| formula | symmetry | theory | magnetic moment [μB per atom] |
|---|---|---|---|
| rhombohedral Rh₅As₂ | R3̄, rhombohedral | r2SCAN+rVV10 | 0.0 |